First-principles data

| compound | space group | system | theory | remark | result |
|---|---|---|---|---|---|
| WVSi$_{2}$ | No. 99 | - | HSE06 | - | N(E) within ~0.2 eV of E$_{F}$ 0.319 states/eV per atom; Fermi-surface average of v$_{F}$ 5.086 10⁵ m/s |
| Zr$_{3}$SiSe | No. 63 | - | LDA | - | N(E) within ~0.2 eV of E$_{F}$ 0.617 states/eV per atom |
| CoPtGe | No. 216 | - | SCAN | - | N(E) within ~0.2 eV of E$_{F}$ 0.463 states/eV per atom; Fermi-surface average of v$_{F}$ 6.336 10⁵ m/s |
| HfTi$_{2}$O | No. 65 | - | LDA+SOC | - | N(E) within ~0.2 eV of E$_{F}$ 0.553 states/eV per atom; Fermi-surface average of v$_{F}$ 3.122 10⁵ m/s |
| TiRuPtAl | No. 216 | - | PBEsol | - | N(E) within ~0.2 eV of E$_{F}$ 0.946 states/eV per atom; Fermi-surface average of v$_{F}$ 2.528 10⁵ m/s |
| PtAg | No. 221 | - | HSE06 | - | N(E) within ~0.2 eV of E$_{F}$ 0.684 states/eV per atom; Fermi-surface average of v$_{F}$ 4.183 10⁵ m/s |
| Ru$_{3}$CN$_{2}$ | No. 38 | in the Ta$_{3}$CN$_{2}$ lattice | r²SCAN | - | N(E) within ~0.2 eV of E$_{F}$ 0.672 states/eV per atom |
| AuPd | Pmmn | - | PBEsol | doubtful: the average over energy may be far from the value at the Fermi level itself, and can even change the other way | N(E) within ~0.2 eV of E$_{F}$ 0.983 states/eV per atom; Fermi-surface average of v$_{F}$ 3.166 10⁵ m/s |
| In$_{2}$Al$_{3}$AsBi$_{4}$ | No. 160 | in the In$_{2}$Al$_{3}$AsSb$_{4}$ lattice | HSE06 | - | N(E) within ~0.2 eV of E$_{F}$ 0.032 states/eV per atom |
| Cu$_{2}$NiO$_{2}$ | No. 164 | - | WC | - | N(E) within ~0.2 eV of E$_{F}$ 0.463 states/eV per atom; spin polarization near E$_{F}$ 65.06 %; maximum local spin moment 0.831 μB |
| HfZrPtSe$_{6}$ | No. 156 | [11$\bar{2}$0], [1$\bar{1}$00] shear strain component = +2.25% | rVV10 | - | N(E) within ~0.2 eV of E$_{F}$ 0.099 states/eV per atom; E$_{strained}$ − E$_{unstrained}$ 1.738 meV/atom; shearing stress (τ) 1.000 GPa |
| Co$_{7}$Al | No. 225 | uniaxial strain ∥ [001]: +1.5% | HSE06 | - | N(E) within ~0.2 eV of E$_{F}$ 0.349 states/eV per atom; spin polarization near E$_{F}$ -31.50 %; maximum local spin moment 1.792 μB; E$_{strained}$ − E$_{unstrained}$ 0.670 meV/atom; uniaxial tensile stress (negative in compression) 1.247 GPa |
| TiNb | No. 65 | - | r2SCAN-L | - | N(E) within ~0.2 eV of E$_{F}$ 2.085 states/eV per atom; Fermi-surface average of v$_{F}$ 3.676 10⁵ m/s |
| WMo5Pt2 | P-4m2 | - | LDA | doubtful | N(E) within ~0.2 eV of E$_{F}$ 1.033 states/eV per atom |
| ordered Hf$_{1.5}$Ti$_{0.5}$Rh | No. 99 | - | PBEsol | - | N(E) within ~0.2 eV of E$_{F}$ 0.705 states/eV per atom; isotropic shear modulus μ (Hill approximation) 67.29 GPa; Young's modulus E in the Hill approximation 177.4 GPa; elastic modulus C$_{11}$ 240.6 GPa; elastic modulus C$_{12}$ 129.6 GPa; elastic modulus C$_{13}$ 128.7 GPa |
| Mg$_{2}$Sc$_{6}$O | No. 225 | - | r²SCAN | - | N(E) within ~0.2 eV of E$_{F}$ 0.937 states/eV per atom; isotropic shear modulus μ (Hill approximation) 43.91 GPa; Young's modulus E in the Hill approximation 107.8 GPa; elastic modulus C$_{11}$ 101.9 GPa; elastic modulus C$_{12}$ 48.11 GPa; elastic modulus C$_{44}$ 60.97 GPa |